Calculated properties

## anatase TiO2 with 2 Zn for Ti and 4 Sb for Ti in 12 formula units, lowest arrangement found, stress-free, space group Cc, the ideal anatase cell's axes a ≤ b, single domain at 0 K and fixed strain
DFT (LDA) results
remark: the same calculation in r2SCAN+rVV10 missed its lab check
isotropic average of the static dielectric tensor: 21.2
static dielectric tensor component ε_aa: 19.6
static dielectric tensor component ε_bb: 28.9
c-axis static κ: 15.1

## diamond cubic silicon in Fd3̄m, No. 227, Bi_Si–Clᵢ complex, in its lowest form at each charge
DD-r²SCAN results
P_min (q = 0), lowest principal value of the elastic dipole tensor P_ij (P > 0 for expansion): 15.5 eV
P_2 (q = 0), elastic dipole tensor eigenvalue with P_1 ≤ P_2 ≤ P_3 (positive for expansion): 15.7 eV
highest principal component of the elastic dipole tensor, P_max (charge state 0, positive for expansion of the host): 30.1 eV

## GaN(10-10), with one NH2 on each top Ga and one H on each top N, reaction NH2* + MeOH → OMe* + NH3 (surface group's replacement), 0.99 nm² cell
r²SCAN+rVV10 results
slab HOMO energy vs. vacuum after reaction (any gas-phase product removed): -5.13 eV
post-reaction slab LUMO (vs. vacuum, any volatile product removed): -2.57 eV
Δμ_⊥ per cell after the step vs. the surface before it (positive outward, any gas product removed): -0.03 e Å

## antiparallel bilayer of MgCl2 on GaS midway between AbbA BaC and AbbA CbA stacking, sites lettered from the bottom, anions in capitals, strained to a common lattice
rev-vdW-DF2 results
remark: not checked against measurements
energy difference from the AbbA BaC stacking order: 10.16 meV per unit cell
perpendicular distance between facing atomic planes of neighbouring layers: 3.241 Å
dipole potential step (upper vacuum relative to lower vacuum): 92.5 mV

## amorphous oxide of Ga and Zn in the atomic ratio 2:1, Zn atom (bonded to 4 O; 3.78 Å from the defect) at an O vacancy holding one H (charge +1; as H on metal; the missing O was bonded to 3 Ga; nearest metals Ga at 1.6 Å, Ga at 2.7 Å, Ga at 3.2 Å, Ga at 3.4 Å and Zn at 3.4 Å)
LAK on r²SCAN geometries results
remark: such values missed their lab check; a learned potential made the glass
QCC C_Q for Zn-67: 24.9 MHz

## gaseous ZrCpF2, name: (cyclopentadienyl)difluorozirconium
binary-encounter-Bethe (BEB) theory on G0W0 levels//ωB97X-D3(BJ) results
remark: not checked against measurements
k_ion (Maxwellian electrons, k_BT = 2 eV): 8.6e-16 m³/s
k_ion (Maxwellian electrons, k_BT = 3 eV): 4.9e-15 m³/s
k_ion (Maxwellian electrons, k_BT = 5 eV): 2.6e-14 m³/s
k_ion (Maxwellian electrons, k_BT = 10 eV): 1.2e-13 m³/s

## Ti5Si3 in P63/mcm, Cl migration by the interstitial mechanism, in the fastest direction, along [001], under 1 bar of Cl2, as if the solution stayed dilute and no compound formed
r²SCAN + harmonic transition-state theory results
remark: not checked against measurements; one saddle of the network is mostly a move of host atoms, with an assumed prefactor; beyond the dilute limit, so only a formal value
log₁₀ of the permeability Φ (atoms m⁻¹ s⁻¹) at 100 °C: -0.3
log₁₀ of the permeability Φ (atoms m⁻¹ s⁻¹) at 400 °C: 7.3
log₁₀ of the permeability Φ (atoms m⁻¹ s⁻¹) at 800 °C: 10.8

## CH₃CHCH* → CH₂CHCH* + H* on Rh(100)
r²SCAN+rVV10//rev-vdW-DF2 results
remark: not checked against measurements
ΔE_r (each adsorbed species calculated separately): -0.48 eV